First-principles data

r2SCAN+rVV10 gives the reaction Hf(acac)3* + F* + Sn(acac)2(g) → Hf(acac)4* + SnF(acac)(g) at a top Hf atom (originally bonded to 6 F) on HfF4 (amorphous) (1.39 nm² cell) (remark: not checked against measurements; a state may be metastable; crowded by its periodic images; includes a rearrangement of the surface; one site of one small amorphous model) a reaction energy of ligand uptake of 0.54 eV. RPBE//r2SCAN+rVV10 predicts that the reaction Ga(CH3)2* + F* + Al(CH3)3(g) → Ga(CH3)3* + AlF(CH3)2(g) at a top Ga atom (originally bonded to 5 F) on GaF3(01-12) at its fivefold site (2.01 nm² cell) (remark: not checked against measurements; a state may be metastable) has a reaction energy of ligand uptake of -0.37 eV. HSE06-D3(BJ)//r2SCAN+rVV10 predicts that the reaction In* + F* + CH4(g) → In(CH3)* + HF(g) at a top In atom (originally bonded to 6 F) on InF3 (01-12) surface (1.17 nm² cell) (remark: not checked against measurements) has a reaction energy of ligand uptake of 1.46 eV. RPBE//r2SCAN+rVV10 gives the reaction ZrCl3* + F* + SiCl4(g) → ZrCl4* + SiFCl3(g) at a top Zr atom (originally bonded to already come out onto the surface, 6.4 Å from its site, and has 6 F) on m-ZrO2(-111) fluorinated to 18.0 F per nm² (in a rebuilt form of the surface, 1.33 nm² cell) (remark: not checked against measurements; a state may be metastable; the surface has many rebuilt forms, and lower ones may exist; the surface is metastable, as it has a lower form) a reaction energy of ligand uptake of 0.37 eV. r2SCAN+rVV10 gives the reaction Al* + F* + SiCl4(g) → AlCl* + SiFCl3(g) at a top Al atom (originally bonded to 3 N and 3 F) on AlN(0001), with three F for every four top Al atoms (1.33 nm² cell) (remark: not checked against measurements; the polar slab has an unscreened field) a reaction energy of ligand uptake of -0.57 eV. r2SCAN+rVV10 predicts that the reaction Ga* + F* + Hdmae(g) → Ga(dmae)* + HF(g) (dmae = 2-dimethylaminoethoxide) at a top Ga atom (originally bonded to 3 F and 2 O) on fluorine-passivated β-Ga2O3(010) with 11.6 fluorine atoms per nm² (1.37 nm² cell) (remark: not checked against measurements; the surface is metastable, as it has a lower form) has a reaction energy of ligand uptake of -1.65 eV. rev-vdW-DF2//r2SCAN+rVV10 gives the reaction Al* + F* + Al(CH3)3(g) → Al(CH3)* + AlF(CH3)2(g) at a top Al atom (originally bonded to 5 F) on α-AlF3(01-12), 5c site (1.92 nm² cell) (remark: not checked against measurements; a state may be metastable) a reaction energy of ligand uptake of 0.63 eV. RPBE//r2SCAN+rVV10 gives the reaction ZrCl* + F* + HCl(g) → ZrCl2* + HF(g) at a top Zr atom (originally bonded to 6 F) on β-ZrF4(100) surface (1.54 nm² cell) (remark: not checked against measurements) a reaction energy of ligand uptake of 0.61 eV. RPBE//r2SCAN+rVV10 gives the reaction Hf* + F* + HBr(g) → HfBr* + HF(g) at a top Hf atom (originally bonded to already come out onto the surface, 6.3 Å from its site, and has 6 F) on m-HfO2(-111) fluorinated to 18.3 F per nm² (in a rebuilt form of the surface, 1.31 nm² cell) (remark: not checked against measurements; the surface has many rebuilt forms, and lower ones may exist; the surface is metastable, as it has a lower form) a reaction energy of ligand uptake of -0.04 eV. ωB97M-V//r2SCAN+rVV10 gives the reaction Al* + F* + HBr(g) → AlBr* + HF(g) at a top Al atom (originally bonded to 3 F and 3 O) on fluorinated α-Al2O3 (0001) surface with an F coverage of 10.2 nm⁻² (in a rebuilt form of the surface, 1.37 nm² cell) (remark: not checked against measurements; the starting site has a lower form; the surface has many rebuilt forms, and lower ones may exist) a reaction energy of ligand uptake of 0.24 eV. ωB97M-V//r2SCAN+rVV10 gives the reaction AlH* + F* + SiH4(g) → AlH2* + SiH3F(g) at a top Al atom (originally bonded to 4 F and 2 O) on amorphous AlOF (in a rebuilt form of the surface, 1.39 nm² cell) (remark: not checked against measurements; a state may be metastable; one site of one small amorphous model) a reaction energy of ligand uptake of 1.05 eV. HSE06-D3(BJ)//r2SCAN+rVV10 predicts that the reaction Y* + F* + Sn(acac)2(g) → Y(acac)* + SnF(acac)(g) at a top Y atom (originally bonded to 3 O and 3 F) on fluorinated bixbyite Y2O3(111), F areal density 3.1 × 10¹⁴ cm⁻² (1.94 nm² cell) (remark: not checked against measurements; a state may be metastable) has a reaction energy of ligand uptake of -0.12 eV. r2SCAN+rVV10 predicts that the reaction Ni* + F* + CH4(g) → Ni(CH3)* + HF(g) at a top Ni atom (originally bonded to 5 F) on NiF2 (110) surface (1.20 nm² cell) (remark: not checked against measurements) has a reaction energy of ligand uptake of 2.32 eV. HSE06-D3(BJ)//r2SCAN+rVV10 predicts that the reaction Zn(acac)* + F* + Sn(acac)2(g) → Zn(acac)2* + SnF(acac)(g) at a top Zn atom (originally bonded to 5 F) on ZnF2(110) (1.65 nm² cell) (remark: not checked against measurements; a state may be metastable; crowded by its periodic images) has a reaction energy of ligand uptake of 0.35 eV. RPBE//r2SCAN+rVV10 predicts that the reaction Zr* + F* + Si(CH3)3(OCH3)(g) → Zr(OCH3)* + SiF(CH3)3(g) at a top Zr atom (originally bonded to 6 F) on β-ZrF4(100) surface (1.54 nm² cell) (remark: not checked against measurements) has a reaction energy of ligand uptake of -0.47 eV. ωB97M-V//r2SCAN+rVV10 gives the reaction Zn(OCH3)* + F* + CH3OH(g) → Zn(OCH3)2* + HF(g) at a top Zn atom (originally bonded to 4 F and 1 O) on surface-fluorinated wurtzite ZnO(10-10), θ(F) = 11.9 nm⁻² (1.34 nm² cell) (remark: not checked against measurements; the surface is metastable, as it has a lower form) a reaction energy of ligand uptake of 0.05 eV. ωB97M-V//r2SCAN+rVV10 predicts that the reaction Sn(hfac)3* + F* + Hhfac(g) → Sn(hfac)4* + HF(g) at a top Sn atom (originally bonded to 5 O and 1 F) on fluorinated rutile SnO2(110), with 9.3 F per nm² (1.29 nm² cell) (remark: not checked against measurements; a state may be metastable; crowded by its periodic images; sensitive to the slab's thickness; the last uptake includes an O atom's return to its site) has a reaction energy of ligand uptake of 1.53 eV. rev-vdW-DF2//r2SCAN+rVV10 gives the reaction In(hfac)* + Hhfac(g) → In(hfac)2* + H* (on O) at a top In atom (originally bonded to 5 O) on clean In2O3(111) slab with the bixbyite structure (1.78 nm² cell) (remark: not checked against measurements; a state may be metastable) a reaction energy of ligand uptake of -1.07 eV. rev-vdW-DF2//r2SCAN+rVV10 predicts that the reaction Ni(CH3)* + Cl* + CH4(g) → Ni(CH3)2* + HCl(g) at the added Ni atom (originally bonded to 4 Cl) on NiCl2(10-14) carrying one additional NiCl2 formula unit (1.44 nm² cell) (remark: not checked against measurements; another spin state is close in energy) has a reaction energy of ligand uptake of 1.23 eV. HSE06-D3(BJ)//r2SCAN+rVV10 predicts that the reaction Ti* + Htfac(g) → Ti(tfac)* + H* (on O) (tfac = trifluoroacetylacetonate) at a top Ti atom (originally bonded to 5 O) on clean rutile TiO2(110) surface (1.15 nm² cell) (remark: not checked against measurements; sensitive to the slab's thickness) has a reaction energy of ligand uptake of -2.19 eV. HSE06-D3(BJ)//r2SCAN+rVV10 gives the reaction Mg* + TMEDA(g) → Mg(TMEDA)* (TMEDA = tetramethylethylenediamine) at a top Mg atom (originally bonded to 5 Cl) on MgCl2 (10-14) surface (1.56 nm² cell) (remark: not checked against measurements) a reaction energy of ligand uptake of -1.62 eV.